{"formula": "BaCaSn", "sg": "Pnma", "xc": "r2SCAN+rVV10, averaged at 300 K", "⟨mh*⟩ [mₑ]": 0.82}
{"formula": "Ag2GeS4Sr", "sg": "I222", "xc": "r2SCAN with spin-orbit coupling", "r2SCAN spin splitting at the valence band maximum [meV]": 1, "Rashba parameter at the VBM (r2SCAN) [eV Å]": 0.06, "uniaxial share of the spin texture around the valence band maximum, calculated with r2SCAN [%]": 70, "overall single-axis fraction of the VBM spin texture (r2SCAN) [%]": 70, "r²SCAN spin-splitting energy ΔE at the CBM [meV]": 0.000}
{"formula": "AsCsF7Sb", "sg": "P1", "xc": "an optimally tuned hybrid (PBE-based, with a spin-orbit correction)", "calculated smallest vertical gap minus fundamental gap at the optimally tuned hybrid level [eV]": 0.26}
{"formula": "AgTaO3", "sg": "Cc", "xc": "r²SCAN", "net magnetic moment μ [Bohr magnetons per atom]": 0.00}
{"formula": "N4Nd3Pa", "sg": "Pm-3m", "xc": "r2SCAN+rVV10", "remark": "4f levels left out", "calculated E_gap [eV]": 0.00}
{"formula": "As2CaNi2Y", "sg": "P6_3/mmc", "xc": "r²SCAN", "solar-weighted absorptance of a planar surface [%]": 53, "plasmonic quality factor −ε1/ε2 at 633 nm": 0.00, "spectral reflectance at 633 nm [%]": 42, "visible light transmittance of a film 10 nm thick [%]": 38, "reflectance difference between polarizations at 633 nm [points]": 1, "mean imaginary relative permittivity ε″ due to interband transitions in the 800–2500 nm range": 21.7}
{"formula": "beta-ITe", "xc": "r2SCAN+rVV10", "heat of formation [eV per atom]": -0.09, "experiment": "ITe (α, P-1): formation enthalpy = -7.95 kJ/mol (298.15 K, vapour pressure)"}
{"formula": "Cd3Pt", "sg": "P4/mmm", "xc": "r2SCAN, for the best-conducting or the mean polarisation", "lowest plasmon energy (best-conducting or mean polarization) [eV]": 8.65}